First-principles data

stannite-type Cu₂CdSiTe₄, point defect Ta_Cd, 20% Ta substitution by DFT-r2SCAN → total spin magnetic moment of the cell 1 μ_B, largest atomic spin magnetic moment 0.731 μ_B
BaTiNiAs₂ (I4̄m2), neutral point defect Ni_Ti, supercell size: 25 atoms by r²SCAN+rVV10 (remark: doubtful: the moment doesn't fit the electron count, so bands are partly filled on this k-mesh) → total spin magnetic moment of the cell 3.037 μ_B, largest atomic spin magnetic moment 0.644 μ_B
MgVO3 (Cmcm), Fe substituting for V, 1 in 8 by HLE16 → total spin magnetic moment of the cell 11 μ_B, largest atomic spin magnetic moment 3.873 μ_B
ordered Rb₀.₅K₁.₅NaAs (P3m1), neutral point defect Hᵢ, supercell size: 32 atoms by PBEsol+D3 (remark: doubtful) → total spin magnetic moment of the cell 0.398 μ_B, largest atomic spin magnetic moment 0.027 μ_B
ramsdellite-type TiO₂, point defect Cr_Ti, 1/8 substitution by DFT-PBEsol → total spin magnetic moment of the cell 2 μ_B, largest atomic spin magnetic moment 1.636 μ_B
Ba₃Mn₃Zn₃Se₈S (C2/m), near pair by r²SCAN+rVV10 (remark: not the ground state) → total spin magnetic moment of the cell 30 μ_B, largest atomic spin magnetic moment 4.612 μ_B
Mg5Ni3O8 (R-3m), neutral Mg vacancy (site 3 of 3), 32-atom cell by BEEF-vdW → total spin magnetic moment of the cell 10 μ_B, largest atomic spin magnetic moment 1.547 μ_B
RbMnI₃ (P1̄), point defect Te_I (4-fold site), 1/18 substitution by DFT-PBEsol → total spin magnetic moment of the cell 1 μ_B, largest atomic spin magnetic moment 4.196 μ_B
Rb₂NiAs₂ (C2/c), point defect Co_Ni, 1/6 substitution by DFT-r2SCAN → total spin magnetic moment of the cell 1 μ_B, largest atomic spin magnetic moment 1.177 μ_B
MgPSe₃, point defect Si_P in a sheet, 7.14% Si substitution by DFT-PBEsol (remark: doubtful) → total spin magnetic moment of the cell 0.440 μ_B, largest atomic spin magnetic moment 0.024 μ_B
antiferrodistortive SrTiO₃, point defect As_O (6-fold site), 1/24 substitution by MS0 → total spin magnetic moment of the cell 1 μ_B, largest atomic spin magnetic moment 0.366 μ_B
Sr₃Ca₃As₄P₂ (P6̄2m), point defect Ge_P, 1/6 substitution by DFT-r2SCAN (remark: doubtful) → total spin magnetic moment of the cell 0.500 μ_B, largest atomic spin magnetic moment 0.101 μ_B
Sr₂Ta₂O₇ (C2/m), point defect N_O (3-fold site), 1/21 substitution by DFT-r2SCAN → total spin magnetic moment of the cell 1 μ_B, largest atomic spin magnetic moment 0.667 μ_B
Mg₃V₂O₈ (Cmce), point defect Cu_V, 1/4 substitution by DFT-PBEsol → total spin magnetic moment of the cell 4 μ_B, largest atomic spin magnetic moment 1.056 μ_B
Sc2S3 (P-1), Sb substituting for S (site 2 of 6), 1 in 24 by DFT-PBEsol (remark: doubtful: the moment doesn't fit the electron count, so bands are partly filled on this k-mesh) → total spin magnetic moment of the cell 0.867 μ_B, largest atomic spin magnetic moment 0.279 μ_B
Cu₂HgSiS₄ (Pmn2₁), point defect Ti_Hg, 1/4 substitution by optB88-vdW → total spin magnetic moment of the cell 1.926 μ_B, largest atomic spin magnetic moment 1.663 μ_B